Within HSE06+D3, iridium monoboride in F$\bar{4}$3m is found to have an ε(0) of 47.
Within hybrid DFT (HSE06), NaSr$_{2}$Nb$_{5}$O$_{10}$ in Pmc2$_{1}$ is found to have a theoretical E$_{gap}$ of 1.9 eV.
Nb$_{2}$GaN in P6$_{3}$/mmc (spin-orbit: if heavy) was studied in isotropic Eliashberg theory in r2SCAN, where its isotropic Eliashberg T$_{c}$ (r2SCAN, SOC-corrected where applicable) equals 0.5 K.
Within DFT (PBEsol), the (110) Ta$_{4}$O surface in C2/m is found to have a vacuum work function of 4.5 eV.